crystal; symmetry; case; functional; remark; result
ZrO2(-111) (monoclinic, fluorinated surface, 18.0 F/nm²); -; "reaction Zr(OCH3)3* + F* → Zr vacancy + ZrF(OCH3)3(g) at a top Zr atom (originally bonded to 6 F; already out on the surface, 6.4 Å from its lattice site), 1.33 nm² cell of a rebuilt version of the surface"; RPBE//r²SCAN+rVV10; "not checked against measurements; includes a rearrangement of the surface; the surface has many rebuilt forms, and lower ones may exist; the surface is metastable, as it has a lower form"; energy to desorb the etch product -1.18 eV
CH3CH2OH* → CH3CHOH* + H* on Mo(110) precovered with 1.7 C6H6/nm²; -; simulation cell of 1.75 nm² in the surface plane; rev-vdW-DF2; "this method missed its lab check on clean surfaces' barriers; the clean surface's cell may differ in width"; change in transition-state energy from the clean surface, with both energies relative to the gas 0.12 eV
splitting of surface-bound SiHCl3 into surface-bound SiHCl2 and one chlorine adatom on the Si termination of C54-TiSi2(111) precovered with N(CH3)2 at an areal density of 3.7 nm⁻²; -; simulation cell of 1.36 nm² in the surface plane; rev-vdW-DF2; "this method missed its lab check on clean surfaces' barriers; the barrier may be too high, as the path starts above the reactants' lowest state; the surface itself rearranges; only an estimate, as no saddle converged; it binds differently on the clean surface"; change in transition-state energy from the clean surface, with both energies relative to the gas 0.47 eV
protonolysis reaction TaCl5(g) + CH3CH2OH(g) → Ta(CH3CH2O)Cl4(g) + HCl(g); -; -; transition-state theory with Eckart tunneling on CCSD(T)//ωB97X-D3(BJ); "the same calculation in ωB97M-V missed its lab check on rates; overstated, as the saddle lies below the reactants; its basis overbinds saddles with such heavy atoms, so the barrier is probably too low"; "base-10 logarithm of the limiting high-pressure rate constant k_∞ in cm³ molecule⁻¹ s⁻¹ at 100 °C -12.5; base-10 logarithm of the limiting high-pressure rate constant k_∞ in cm³ molecule⁻¹ s⁻¹ at 200 °C -12.9; base-10 logarithm of the limiting high-pressure rate constant k_∞ in cm³ molecule⁻¹ s⁻¹ at 300 °C -13.2; base-10 logarithm of the limiting high-pressure rate constant k_∞ in cm³ molecule⁻¹ s⁻¹ at 400 °C -13.3"
wurtzite GaN; P63mc; Fe on Ga's site next to Ge on Ga's site, charge 0, spin 2, about C1 symmetry, nucleus: Ga with 4 N at 1.94 to 1.95 Å, 3.22 Å from the atom with the most spin; DD-PBE0 on HSE06 geometries; -; spin density integrated over the atom's Voronoi cell 0.006 electrons
(0001)-oriented wurtzite Al0.67Sc0.33N sandwiched between bottom Pt(111) and top Pd(111) in short circuit; -; 8 cation planes thick, ordered alloy with zigzag chains of the rarer cation, fcc Pt and fcc Pd strained to fit the film, abrupt single-domain model, at the bottom electrode; TASK on r²SCAN+rVV10 geometries; "the same calculation in r2SCAN+rVV10 missed its lab check; includes any change in the interface's bonding"; n-type SBH difference between polarization states (away from minus toward the electrode) -0.36 eV
α-cristobalite SiO2(101) with 4.9 single silanols per nm²; -; band of the scissor of OH2 bonded to La (one mode per cell) at the reacting site after the step La-O-H* + Hf(NMe2)4 → La-O-Hf(NMe2)3* + HNMe2 (earlier: LaCp3 binds at O-H and loses Cp as CpH, then H2O replaces the grafted group's Cp with OH, releasing CpH (twice)), 1.6 nm² cell; PBEsol; "such values missed their lab check in r2SCAN+rVV10; another conformer than in r2SCAN+rVV10; other bonds also changed, which the equation doesn't show; the product may have lower forms"; wave number (harmonic) 1545 cm-1
non-crystalline In-Ga oxide of metal composition In:Ga = 1:5; -; "O atom (bonded to 1 In and 2 Ga; 3.04 Å from the defect) at interstitial H (charge +1; as a hydroxyl; nearest metals Ga at 2.5 Å, Ga at 2.6 Å, In at 2.8 Å, Ga at 2.8 Å and In at 2.9 Å)"; r2SCAN; "not checked against measurements; a learned potential made the glass; without the cell's charged background, about 0.2 eV higher per unit of positive charge; with the core hole its sign may differ"; "initial-state O 1s core-level shift (CLS) from the mean O binding energy in the defect-free film -0.02 eV; O 1s binding energy shift in the initial-state approximation, relative to the same atom without the defect 0.25 eV"
bilayer of GaSe-type Ga2SeTe (Se-Ga-Ga-Te from the bottom) on GaSe-type Ga2SeTe (Te-Ga-Ga-Se from the bottom) with its upper layer shifted 5/12 of the cell's long diagonal from AbbA AccA stacking; -; sites lettered from the bottom, anions in capitals, AbbA BaaB is at 1/3; r²SCAN+rVV10; not checked against measurements; "energy relative to AbbA BaaB stacking 8.75 meV per unit cell; spacing of the atomic planes bounding the van der Waals gap 3.332 Å"
a free-standing (101) film of 6 cation layers cut from tetragonal (P42/nmc) ZrO2; -; indexed on a 3.6 × 3.6 × 5.2 Å cell, 1×2 cell, bare, doped with 2 La for Zr and 1 O vacancy per 91 Å² cell, dopants in the middle layers; r²SCAN on r²SCAN+rVV10 geometries; "not checked against measurements; the doped film is only metastable"; "energy of solution of lanthanum from hexagonal La2O3, forming monoclinic ZrO2 0.333 eV per La; absolute change in vacuum-level offset upon doping 0.11 eV"
Al3Zr (zirconium trialuminide); I4/mmm; freestanding [100]-oriented nanowire, 0.81 nm in diameter,, D023, Al9Zr3 per 12-atom repeat; r2SCAN; "this method missed its lab check on elements' work functions; magnetic here, unlike the bulk, perhaps spuriously"; electron work function 3.88 eV
interstitial O near the interface of amorphous HfO2 on amorphous In2O3; -; 1.0 Å into the amorphous In2O3 from interface 1, bonded to 1 Hf + 2 In at charge +2, bonded to 2 Hf + 2 In at charge -2; HSE06; "one site in one model; the glass itself may hold the carrier; the defect moves or rebonds away from this site; not converged with the cell's size; this method missed its lab check; includes rebonding"; total mass-weighted displacement, +2/0 12.7 amu^½ Å